DFT results

SnGe9 [I-4m2], neutral Ge monovacancy (site 1 of 5), 30-atom supercell
functional: GGA-PBEsol
average DOS within approximately ±0.4 eV of the Fermi level: 0.235 states/eV per atom